First-principles data

PBEsol predicts that the (100) facet of CoPd [Pmmn] (7.9 Å film) has a net magnetic moment of 1.13 μB/atom.